Computed values

With rev-vdW-DF2, we obtain for the reaction H2* + Cl* → HCl* + H* on Sc/Si-terminated ScSi(010) (axes c < a < b) (remark: this method missed its lab check; freeing the products takes more than this barrier; probably too high; no saddle, and the path may rise further; a reactant or product has no intact minimum) an activation energy along the proposed path, from separately adsorbed reactants of 2.03 eV.